Calculated properties

CuAsF4 [Cmmm], at 6 GPa / PBEsol (remark: doubtful) / average DOS within approximately ±0.2 eV of the Fermi level: 0.490 states/eV per atom